Calculated properties

| compound | case | functional | remark | surface reaction barrier from the adsorbed reactant, E<sub>act</sub> [eV] | transition state energy with respect to the isolated reactants [eV] | ΔE‡_rev (adsorbed products) [eV] | overall energy barrier including desorption (largest rise from any state to a later one) [eV] |
|---|---|---|---|---|---|---|---|
| α-cristobalite SiO<sub>2</sub>(101) surface with a single-silanol density of 4.9 nm⁻² | reaction O-InMe2* + H2O + H2O → O-InMe(OH)* + CH4 + H2O (co-reactant's ligand exchange; following O-H* + InMe3 → O-InMe2* + CH4; the grafted In is bonded to one O and one OH of the surface), surface supercell of 1.63 nm² | ωB97M-V//r2SCAN+rVV10 | r2SCAN+rVV10 missed its lab check on barriers | 1.37 | 0.11 | 1.97 | 1.37 |